First-principles data

formula	symmetry	system	method	remark	result
TaN	P-62m	B migration by the interstitial mechanism, at rest B takes a site of N and pushes that atom out	r2SCAN meta-GGA	not checked against measurements	classical energy barrier to three-dimensional migration (no ZPE) 3.42 eV; activation barrier for 3D migration including zero-point vibrational energy 3.43 eV
cyclo[C(CH2CH3)CH(O)CHCHCH]* + O* → cyclo[C(CHCH3)CH(O)CHCHCH]* + OH* on Rh(100)	-	-	harmonic transition-state theory on r²SCAN+rVV10//rev-vdW-DF2	the same calculation in rev-vdW-DF2 missed its lab check on barriers	lg(kf/s⁻¹) at 200 °C, site-normalised, unit coverages 2.6; lg(kf/s⁻¹) at 300 °C, site-normalised, unit coverages 4.3; lg(kf/s⁻¹) at 400 °C, site-normalised, unit coverages 5.5; log10 of the reverse reaction rate per site in s⁻¹ at unit coverages and 300 °C 3.0
Ta2N	P-3m1	-	r2SCAN meta-GGA	-	Fermi-level density of states D(EF) of the bulk crystal 0.380 states/(eV atom)
(100) face of bare copper	-	ordered monolayer of the carboxylic acid C12H22O2 (R-COOH → RCOO* + ½ H2, R = undec-10-enyl), molecular coverage 5.26 nm⁻², 2 per periodic cell	BEEF-vdW on rev-vdW-DF2 geometries	this kind of calculation missed its lab check; such changes were mostly too negative	work-function modification Δϕ due to the coating -0.38 eV
C6H6 adsorbed on the Si-terminated (112) surface of tetragonal WSi2 precovered with Si at 14.5 nm⁻²	-	A = 1.24 nm²	rev-vdW-DF2	the layer rearranges into a lower form than its reference; an adsorbed state may be short-lived; the search may have missed a lower arrangement of the layer	Bader net charge Q_ads -1.09 e; work-function difference between the surface with and without the adsorbate -0.37 eV; ω_max of the adsorbate (harmonic) 3098 cm^-1
gaseous HCOOMe	-	name: methyl formate	binary-encounter-Bethe (BEB) theory on G0W0 levels//ωB97X-D3(BJ)	not checked against measurements	100 eV total electron ionisation (EI) cross-section 8.00 Å²; 200 eV total electron ionisation (EI) cross-section 6.75 Å²; 500 eV total electron ionisation (EI) cross-section 4.15 Å²; 1000 eV total electron ionisation (EI) cross-section 2.56 Å²
reaction Ni(CH2CHCH2)(Cp)* → Ni(Cp)* + CH2CHCH2* on Ni-terminated δ-Ni2Si(100) (axes b < a < c) precovered with 22.9 Ni per nm²	-	A = 1.05 nm²	rev-vdW-DF2	this method missed its lab check on clean surfaces' barriers; the barrier may be too high, as the path starts above the reactants' lowest state; the program warned about an electronic state; no saddle was found on the path	apparent activation energy along the proposed path, relative to the reactant in the gas phase -3.68 eV
reaction H2* + Cl* → HCl* + H* on Al-terminated Al3Ti(110) precovered with 11.4 Cl per nm²	-	A = 1.4 nm²	harmonic transition-state theory on optB88-vdW//rev-vdW-DF2	the same calculation in rev-vdW-DF2 missed its lab check on clean surfaces' barriers; the surface itself rearranges; the layer rearranges into a lower form than its reference; an adsorbed state may be short-lived; the layer has a lower arrangement that the search missed; the barrier may be far too high, as the path may not begin at the reactant's lowest pose; the layer rearranges into a higher form than its reference, and a lower one may exist; may include a further rebuilding of the surface; a lower path, on which other bonds change too, may exist; a lower path may have been missed	log10 of the reverse reaction rate per site in s⁻¹ at unit coverages and 300 °C -11.3
gaseous TiCl(NMe2)	-	name: chloro(dimethylamido)titanium	binary-encounter-Bethe (BEB) theory on G0W0 levels//ωB97X-D3(BJ)	not checked against measurements	50 eV total electron ionisation (EI) cross-section 15.8 Å²; 70 eV total electron ionisation (EI) cross-section 16.6 Å²; 100 eV total electron ionisation (EI) cross-section 16.0 Å²; 200 eV total electron ionisation (EI) cross-section 12.7 Å²; 500 eV total electron ionisation (EI) cross-section 7.43 Å²; 1000 eV total electron ionisation (EI) cross-section 4.50 Å²
bare C-type (bixbyite) In2O3(111)	-	etch step *In + *OH + HF(g) → *In-F + H2O(g) (HF turning OH into H2O; once the site has reacted with 1 HF), in-plane cell area of 1.78 nm²	HSE06-D3(BJ)//r²SCAN+rVV10	-	computed electronic band gap of the thin slab prior to the step, with surface states included 2.36 eV; E_HOMO (slab, before reaction, vs. vacuum) -7.10 eV; vacuum-referenced lowest unoccupied eigenvalue of the slab prior to the step -4.73 eV; computed HOMO–LUMO gap of the thin slab after the step (including surface states, any gaseous product removed) 2.36 eV; highest occupied energy level of the slab relative to vacuum after the reaction step and removal of any gaseous product -7.36 eV; slab LUMO energy vs. vacuum after reaction, with any gas-phase product removed -5.00 eV
Cd/1H-WS2 free-standing monolayer with a four-S vacancy cluster made of two adjacent empty columns (one Cd atom)	-	at the saddle point for penetration through the sheet	r²SCAN+rVV10	-	vertical distance from the sheet midplane 0.00 Å; net atomic charge of Cd from Bader analysis 0.32 e; atomic moment of cadmium by Hirshfeld analysis 0.00 μB; net spin magnetization 0.0 μB; closest Cd–W distance 2.59 Å; energy penalty for distorting the sheet 2.94 eV
cubic TiSrO3	-	Ag at an interstitial site, μi = μi(pure element) for every species	r²SCAN with HSE06 band edges	a lower state may be missing; not checked against measurements	defect formation energy E^f for a mid-gap Fermi level 4.81 eV; q minimizing the formation energy E_f(q) at EF = Eg/2 above the VBM 2 e
reaction of SiH2I2 with CH3CH(CH3)OH to form SiHI2OCH(CH3)2 and H2 in the gas phase	-	-	ωB97X-D3(BJ)	-	distance between the Si and H atoms of the reacting bond in the first reactant 1.48 Å; Mayer bond order (MBO) of the reactive Si–H bond in the first reactant 0.94; Hirshfeld partial charge on the Si atom of the first reactant 0.24 e; second reactant's reacting H–O bond length 0.96 Å; MBO of the reacting H–O bond in reactant 2 0.98
indium gallium oxide (amorphous, 3 In per 1 Ga)	-	In atom (with a share of the trapped electrons; neighbours O at 2.06, 2.10, 2.24 and 2.32 Å; nearest metal In at 2.66 Å; 5.21 Å from the defect) at interstitial H (charge -1; as a hydroxyl; nearest metals In at 2.5 Å, In at 2.5 Å, In at 2.8 Å, In at 3.0 Å and In at 3.3 Å)	r2SCAN meta-GGA	not checked against measurements; a learned potential made the glass; it may ionize in a larger cell; metals trap two of the electrons, and in HSE06 such forms are almost never as stable as charge +1; includes a lasting rearrangement of the glass; without the cell's charged background, about 0.2 eV higher per unit of positive charge; with the core hole its sign may differ	initial-state indium 1s core-electron binding energy minus its mean value in the film without defects 0.15 eV; initial-state indium 1s core-electron binding energy minus that of the same atom without the defect -0.15 eV
NH2/NH-terminated amorphous Si3N4 (4.3 NH2/nm², 4.3 NH/nm²)	-	band of the antisymmetric N-H stretch of NH2 bonded to Si (the lower in wavenumber of 2 such; one mode per cell) at the reacting site before the step N-H* + SiMe3(NMe2) → N-SiMe3* + HNMe2, simulation cell of 1.2 nm²	rev-vdW-DF2	one small patch, and a learned potential made the glass	⟨d⟩ of the stretching bonds 1.024 Å
monoclinic Ga2O3	-	Li at the Ga position paired with F at the O position, charge +2, spin 3/2, on the Ga site with 4 O at a mean 1.84 Å and the O site with 4 Ga at a mean 2.01 Å, about Cs symmetry, nucleus: O with 1 Li at 1.88 Å and 2 Ga at 2.02 Å, with the most spin	PBEsol on HSE06 geometries	the ground state is unsure	isotropic ¹⁷O HFCC -8.50 MHz; anisotropic part b of the ¹⁷O hyperfine interaction (A∥ = a_iso + 2b) -33.4 MHz; ¹⁷O quadrupole coupling constant -9.82 MHz; site spin magnetisation (Voronoi-cell integration) 0.726 electrons
the reaction 8 HfN(s) + Hf(N(CH3)2)4(g) → 3 Hf3N4(s) + 2 C(s) + 6 CH4(g)	-	-	RPBE//rev-vdW-DF2	this method missed its lab check, putting depositions too far uphill	reaction energy (electronic) -5.76 eV; Gibbs free energy of reaction at 200 °C and 1 bar partial pressure of each gas -8.80 eV; Gibbs free energy of reaction at 300 °C and 1 bar partial pressure of each gas -9.34 eV; Gibbs free energy of reaction at 400 °C and 1 bar partial pressure of each gas -9.85 eV
gas-phase dissociative electron attachment e⁻ + Ti(OMe)4(NHMe2) → Ti(OMe)4⁻ + HNMe2	-	-	ωB97M-V//ωB97X-D3(BJ)	not checked against measurements	thermodynamic threshold energy at 0 K 0.12 eV
wurtzite GaN	P63mc	B on Ga's site next to Mn on Ga's site, charge 0, spin 2, about C1 symmetry, nucleus: Ga with 4 N at 1.92 to 1.95 Å, 3.2 Å from the atom with the most spin	PBEsol on HSE06 geometries	-	nuclear quadrupole coupling constant (NQCC) of gallium-69 1.07 MHz; site spin magnetisation (Voronoi-cell integration) 0.012 electrons
gas-phase reaction of Rh(hfac)(CO) with H2O to give RhH(hfac)(OH)(CO)	-	hfac: hexafluoroacetylacetonate	PBE0-D3(BJ)//ωB97X-D3(BJ)	the same calculation in ωB97M-V missed its lab check on activation energies	H(TS) − H(separated reactants) at 298 K on the singlet (S = 0) surface 10.5 kJ/mol
cubic Ge	Fd-3m	interstitial Li at the perfect screw dislocation, Burgers vector 1/2⟨110⟩, line along ⟨110⟩, core structure: glide set, reconstructed with a double period, one defect per 16.1 Å of line	dielectric-dependent r²SCAN hybrid on r²SCAN geometries	the same calculation in r2SCAN missed its lab check in Si; the clean core has a lower form, which was corrected for; an electronic state is unsure	dislocation binding energy of the defect with charge +1, positive if attractive 0.42 eV
reaction Cu(P(CH3)3)(acac)(g) + 3/2 [AlI3]2(g) + 7/2 H2(g) → CuAl2(s) + Al(acac)I2(g) + P(CH3)3(g) + 7 HI(g)	-	acac: acetylacetonate	CCSD(T) with measured sublimation enthalpies and rev-vdW-DF2's formation energy of the solid	-	ΔH_rxn(298 K) 5.45 eV
gas-phase dissociative ionization e⁻ + Fe(dmbd)(CO)3 → Fe(CO)3 + dmbd⁺ + 2 e⁻	-	dmbd: 2,3-dimethylbutadiene	r²SCAN-D4//ωB97X-D3(BJ)	not checked against measurements; the double hybrid and the other functionals disagree	thermodynamic threshold energy at 0 K 10.93 eV
orthorhombic MoN	Pnma	K diffusion by exchange with a vacancy, replacing molybdenum, paired with a molybdenum vacancy, with b < c < a	PBEsol on r²SCAN geometries	not checked against measurements; the perfect host can distort, which makes this less sure; a structure wasn't relaxed in its final electronic state; activation energies built on it missed their lab check	migration barrier Em (∥ [010]) 3.16 eV; upper bound on the migration barrier within the (100) plane 3.37 eV; upper-bound activation energy for migration in three dimensions 3.80 eV; highest saddle-point energy for solute jumps, relative to the most stable solute–vacancy pair 0.13 eV
alpha-Al2O3	-	Co at an interstitial site, defect charge of -1	r2SCAN meta-GGA	-	Bader charge on a single Al atom at 3.2 Å from the defect centre 2.51 e; Bader charge on a single Al atom at 3.4 Å from the defect centre 2.51 e; Bader charge on a single Al atom at 4.4 Å from the defect centre 2.50 e
N_Si point defect near the HfO2/Si(001) interface	-	2.1 Å below the upper HfO2/Si(001) interface (interface 1), in the Si	HISS	one site in one model; includes a wider rearrangement of the stack; the same calculation in HSE06 missed its lab check	0/-1 CTL with respect to the VBM of Si 1.03 eV
low-density non-crystalline InGaZnO4 (mass density 4.75 g/cm³)	-	O atom (of a hydroxyl; neighbours Ga at 2.04 Å (which has 5 O), In at 2.26 Å (5 O), In at 2.42 Å (6 O); H at 0.976 Å; 0.98 Å from the defect) at interstitial H (charge +1; as a hydroxyl; nearest metals Ga at 2.5 Å, In at 2.8 Å, In at 2.9 Å, In at 3.0 Å and In at 3.0 Å), broadened by 1 eV, energy scale aligned to the experimental peak of ZnO	LAK with a full core hole on r²SCAN geometries	such values missed their lab check; a learned potential made the glass; includes a lasting rearrangement of the glass	O K-edge onset energy (σ = 0.25 Mb) 533.70 eV; O K-edge XAS centroid (528–548 eV) 539.51 eV; location of the 1st of 2 maxima in the O K-edge absorption cross-section 536.7 eV; O K-edge absorption peak energy (2nd of 2 peaks) 545.1 eV
HfF4 surface with (100) orientation	-	ligand transfer F* + Al(CH3)3 → CH3* + AlF(CH3)2, which hands CH3 to a top Hf atom (originally bonded to 6 F; already with 2 CH3 in place of as many F), cell area 1.52 nm²	r²SCAN+rVV10	this method missed its lab check on barriers; a higher saddle may lie on the way; a lower path may exist; the barrier may be largely the molecule's release from another site; the saddle covers only part of the step; the saddle may be that of another motion	activation energy from the adsorbed state 1.78 eV; TS energy relative to separated reactants 0.37 eV
argutite (GeO2)	-	Au at the Ge position, charge +1, atom: O with 2 Ge at 1.88 to 1.93 Å and 1 Au at 1.97 Å, 2.0 Å from the defect	PBEsol ΔSCF on r²SCAN geometries	such values missed their lab check; less sure, as charge may have moved towards the hole	O 1s binding energy shift with respect to the pristine bulk 0.53 eV
alpha-SnO	P4/nmm	Y on Sn's site next to Y on Sn's site, charge 0, atom: Y with 5 O at 2.10 to 2.26 Å, part of the defect	HSE06 ΔSCF on r²SCAN geometries	such values missed their lab check, which had only other elements	Y 3d core-level shift with respect to Y_Sn in the +1 charge state -0.96 eV
O interstitial in amorphous In-Ga-Zn-O (In:Ga:Zn = 1:3:2)	-	where the defect of charge 0 is a peroxide species, first O coordinated to Ga at 1.88 Å and Zn at 2.05 Å, second to Zn at 2.13 Å and In at 2.21 Å	HISS	a learned potential made the glass; not checked against measurements, and a related check on crystals missed; a single hole may be bound too weakly; one site in one model; includes a lasting rearrangement of the glass	(0/-) thermodynamic transition level below the conduction band edge 1.11 eV; (-/2-) thermodynamic transition level below the conduction band edge 2.07 eV; (0/-) thermodynamic transition level above the valence band edge 2.66 eV; (-/2-) thermodynamic transition level above the valence band edge 1.70 eV
reaction MoH2(Cp)* → MoH(Cp)* + H* on Mo/Si-terminated tetragonal MoSi2(110)	-	-	rev-vdW-DF2	this method missed its lab check	ETS − EIS, with the adsorbed reactant as initial state 0.37 eV